DFT (r2SCAN) gives Sn impurity at the hcp Ru (11-21)[1-100] symmetric tilt GB (1.19 solute atoms/nm²) (remark: this method missed its lab check) an E_seg at the most stable site (reference: most stable site in bulk Ru, negative = bound) of -0.53 eV.